Simulation summary

Compound	System	Theory	Remark	Result
the reaction O3* → O2* + O* on Ir(211) precovered with 9.1 O per nm²	1.09 nm² cell	harmonic transition-state theory on RPBE//rev-vdW-DF2	the layer rearranges into a higher form than its reference, and a lower one may exist; the layer has a lower arrangement that the search missed; the search may have missed a lower arrangement of the layer; no saddle, as the path falls straight to the products	log10 of the reverse rate constant in s⁻¹ at 300 °C, per site at unit coverages -7.3
the reaction CH3CH2I* → CH3CHI* + H* on Rh(111) precovered with 9.9 CO per nm²	1.01 nm² cell	harmonic transition-state theory on optB88-vdW//rev-vdW-DF2	the same calculation in rev-vdW-DF2 missed its lab check on clean surfaces' barriers; the layer rearranges into a higher form than its reference, and a lower one may exist; an adsorbed state may be short-lived	log10 of the reverse rate constant in s⁻¹ at 300 °C, per site at unit coverages 9.6
MoHF$_{5}$(ads) → MoF$_{5}$(ads) + H(ads) on the Mo(110) surface	-	harmonic transition-state theory on optB88-vdW//rev-vdW-DF2	the same calculation in rev-vdW-DF2 missed its lab check on barriers; the saddle is mainly another motion than the bond's breaking	log10 of the reverse rate constant in s⁻¹ at 300 °C, per site at unit coverages 0.8
the reaction CH3OH* → CH3* + OH* on Ru(0001) precovered with 3.1 Me-amd per nm²	1.59 nm² cell, Me-amd: N,N'-dimethylacetamidinate	harmonic transition-state theory on RPBE//rev-vdW-DF2	the barrier may be too low, as DFT didn't follow the whole path	log10 of the reverse rate constant in s⁻¹ at 300 °C, per site at unit coverages 0.0; log10 γ (reaction probability per gas-phase collision with the surface, no blocking by the layer, 300 °C) -22.9
the reaction Si3H8* → SiH3SiHSiH3* + H* on Si-terminated MnP-type RhSi(011) (axes b < a < c) precovered with 8.8 Cl per nm²	1.58 nm² cell	harmonic transition-state theory on r2SCAN+rVV10//rev-vdW-DF2	the same calculation in rev-vdW-DF2 missed its lab check on clean surfaces' barriers; an adsorbed state may be short-lived; the barrier may be far too high, as the path may not begin at the reactant's lowest pose; the layer rearranges into a higher form than its reference, and a lower one may exist; the barrier may be too low, as DFT didn't follow the whole path	log10 of the reverse rate constant in s⁻¹ at 300 °C, per site at unit coverages -6.4
dissociation of adsorbed Si$_{2}$H$_{6}$ into 2 SiH$_{3}$* on Co/Si-terminated CoSi(100) precovered with 3.4 CH$_{2}$CHCH$_{2}$ nm⁻²	1.17 nm² surface supercell	harmonic transition-state theory on r2SCAN+rVV10//rev-vdW-DF2	the same calculation in rev-vdW-DF2 missed its lab check on clean surfaces' barriers; the layer rearranges into a higher form than its reference, and a lower one may exist; only an estimate, as no saddle converged; the slab's lower magnetic state isn't used	log10 of the reverse rate constant in s⁻¹ at 300 °C, per site at unit coverages 1.9; log10 γ (reaction probability per gas-phase collision with the surface, no blocking by the layer, 300 °C) 0.0
the reaction Si3H8* → SiH3SiHSiH3* + H* on Ni/Si-terminated NiSi(111) precovered with 8.6 CO per nm²	1.16 nm² cell	harmonic transition-state theory on r2SCAN+rVV10//rev-vdW-DF2	the same calculation in rev-vdW-DF2 missed its lab check on clean surfaces' barriers; the surface itself rearranges; the layer rearranges into a higher form than its reference, and a lower one may exist; the barrier may be too high, as the path starts above the reactants' lowest state	log10 of the reverse rate constant in s⁻¹ at 300 °C, per site at unit coverages 2.1
Cl loss from SiCl$_{2}$* to give SiCl* and Cl* on the Si-terminated (110) facet of Mo$_{3}$Si already carrying 8.9 C adatoms per nm²	1.35 nm² surface supercell	harmonic transition-state theory on optB88-vdW//rev-vdW-DF2	the same calculation in rev-vdW-DF2 missed its lab check on clean surfaces' barriers; the surface itself rearranges; the layer rearranges into a higher form than its reference, and a lower one may exist; the saddle has no imaginary mode on a rigid slab; may include a further rebuilding of the surface	log10 of the reverse rate constant in s⁻¹ at 300 °C, per site at unit coverages 8.4
the reaction Al(CH3)3* → Al(CH3)2* + CH3* on Al/Co-terminated CoAl(110) precovered with 14.3 Al per nm²	0.91 nm² cell	harmonic transition-state theory on rev-vdW-DF2	this method missed its lab check on clean surfaces' barriers; an adsorbed state may be short-lived; no saddle, as the path falls straight to the products; DFT didn't follow the whole path	log10 of the reverse rate constant in s⁻¹ at 300 °C, per site at unit coverages 9.0
reaction Si3H8* → SiH3SiH2SiH2* + H* on Si-terminated CoSi2(111) precovered with 2.7 Me-amd per nm²	1.49 nm² cell, Me-amd: N,N'-dimethylacetamidinate	harmonic transition-state theory on RPBE//rev-vdW-DF2	the layer rearranges into a lower form than its reference; the layer has a lower arrangement that the search missed	log10 of the reverse rate constant in s⁻¹ at 300 °C, per site at unit coverages -4.6
surface reaction SiH$_{3}$Cl* → SiH$_{3}$* + Cl* on silicon-terminated TaSi$_{2}$(10$\bar{1}$2) precovered with 7.9 CH$_{3}$/nm²	1.53 nm² surface supercell	harmonic transition-state theory on RPBE//rev-vdW-DF2	the surface itself rearranges; the layer has a lower arrangement that the search missed; the barrier may be far too high, as the path may not begin at the reactant's lowest pose; the saddle has no imaginary mode on a rigid slab; further bonds break past the saddle	log10 of the reverse rate constant in s⁻¹ at 300 °C, per site at unit coverages -1.5
reaction Co(tmeda)Cl2* → Co(CH3N(CH3)CH2CHN(CH3)CH3)Cl2* + H* on Co(0001)	tmeda: tetramethylethylenediamine	harmonic transition-state theory on RPBE//rev-vdW-DF2	the barrier may be far too high, as the path may not begin at the reactant's lowest pose; it probably has a faster way to split; further bonds break past the saddle	log10 of the reverse rate constant in s⁻¹ at 300 °C, per site at unit coverages -3.8; log10 γ at 300 °C, γ = reaction probability per gas-surface collision -29.0
adsorbed Si(CH$_{3}$)$_{2}$(CHCH$_{2}$) splitting into adsorbed Si(CH$_{3}$)(CHCH$_{2}$) and CH$_{3}$ on θ-CuAl$_{2}$(101) (Al/Cu-terminated)	-	harmonic transition-state theory on optB88-vdW//rev-vdW-DF2	the same calculation in rev-vdW-DF2 missed its lab check on barriers; the surface itself rearranges	log10 of the reverse rate constant in s⁻¹ at 300 °C, per site at unit coverages 7.7